Simulation summary

compound, symmetry, system, method, remark, result
LiAgCu, P3m1, on the lattice of PdAgCu, r2SCAN+D3(BJ), -, "density of states within about 0.2 eV of the Fermi energy 0.272 states/eV per atom; mean Fermi velocity ⟨vF⟩ 10.81 10⁵ m/s; direction-averaged Drude plasma frequency 7.798 eV; in-plane Drude plasma frequency 8.637 eV; ħω_p,c 5.762 eV; ρ0λ averaged over transport directions 9.008 10⁻¹⁶ Ω m²"
TiAu4, "I4/m, tetragonal", "+2.4% biaxial strain parallel to (110), zero out-of-plane strain", DFT-r2SCAN, "doubtful: the average over energy may be far from the value at the Fermi level itself, and can even change the other way", density of states within about 0.2 eV of the Fermi energy 0.663 states/eV per atom
Nb4V3Mo2, "P-3m1, trigonal", -, TM, -, density of states within about 0.2 eV of the Fermi energy 1.154 states/eV per atom
SrNiSi2, "R-3m, rhombohedral", -, DFT-r2SCAN, -, "density of states within about 0.2 eV of the Fermi energy 0.298 states/eV per atom; mean Fermi velocity ⟨vF⟩ 6.521 10⁵ m/s; direction-averaged Drude plasma frequency 4.497 eV; in-plane Drude plasma frequency 4.993 eV; ħω_p,c 3.286 eV; ρ0λ averaged over transport directions 17.87 10⁻¹⁶ Ω m²"
2H-Ag, -, -, WC, -, density of states within about 0.2 eV of the Fermi energy 0.283 states/eV per atom; mean Fermi velocity ⟨vF⟩ 13.46 10⁵ m/s
IrRu2, I4/mmm, -, optB88-vdW, -, density of states within about 0.2 eV of the Fermi energy 0.999 states/eV per atom; mean Fermi velocity ⟨vF⟩ 5.556 10⁵ m/s
BaMgAu, "P4/nmm, tetragonal", -, DFT-PBEsol, -, density of states within about 0.2 eV of the Fermi energy 0.735 states/eV per atom; arithmetic mean of the Voigt and Reuss shear moduli 10.52 GPa; E_VRH 27.74 GPa; elastic stiffness constant C11 51.76 GPa; elastic stiffness constant C12 26.89 GPa; elastic stiffness constant C13 22.28 GPa
Ta3NbAsSb3, Cm, -, r2SCAN+SOC, -, density of states within about 0.2 eV of the Fermi energy 0.223 states/eV per atom
LaTiSiGe2, "I-4m2, tetragonal", -, DFT (LDA), -, density of states within about 0.2 eV of the Fermi energy 0.744 states/eV per atom
MgSc3O, Pm-3m, -, DFT (LDA), -, density of states within about 0.2 eV of the Fermi energy 0.607 states/eV per atom
CoAl3, P4/mmm, -, DFT-PBEsol, -, density of states within about 0.2 eV of the Fermi energy 0.456 states/eV per atom; mean Fermi velocity ⟨vF⟩ 5.796 10⁵ m/s; arithmetic mean of the Voigt and Reuss shear moduli 33.29 GPa; E_VRH 90.82 GPa; elastic stiffness constant C11 227.8 GPa; elastic stiffness constant C12 70.44 GPa
Y3Mg2In, "P4/mmm, tetragonal", -, DFT (LDA), -, density of states within about 0.2 eV of the Fermi energy 1.076 states/eV per atom
Ni2CuIn, "P4/mmm, tetragonal", in the Pd2CuIn lattice, HSE12s, -, density of states within about 0.2 eV of the Fermi energy 0.247 states/eV per atom; spin polarisation near the Fermi level -8.09 %; largest atomic spin magnetic moment 1.016 μ_B
NbSnPtS6, "P3m1, trigonal", -, r2SCAN+D3(BJ), -, density of states within about 0.2 eV of the Fermi energy 0.257 states/eV per atom
Ca3AlO, "Pm-3m, cubic", -, AM05, -, density of states within about 0.2 eV of the Fermi energy 0.704 states/eV per atom
ZnCu3O4, "Pmm2, orthorhombic", -, DFT (LDA), -, density of states within about 0.2 eV of the Fermi energy 0.485 states/eV per atom; largest atomic spin magnetic moment 0.000 μ_B